DFT results

## a C dangling bond (backed by three Si) with added H near the interface of SiO2 on the polar faces of 4H-SiC, 1.0 Å into the 4H-SiC from interface 2, the C face, (000-1), of 4H-SiC against SiO2
DFT (r2SCAN) results
remark: one site in one model; a lower structure may be missing; the same calculation in HSE06 missed its lab check
binding energy (positive if bound) relative to interstitial H 7.0 Å into the 4H-SiC (Fermi level at the VBM of 4H-SiC): 3.07 eV
binding energy (positive if bound) relative to interstitial H 7.0 Å into the 4H-SiC (Fermi level at mid-gap of 4H-SiC): 4.37 eV
binding energy (positive if bound) relative to interstitial H 7.0 Å into the 4H-SiC (Fermi level at the CBM of 4H-SiC): 2.02 eV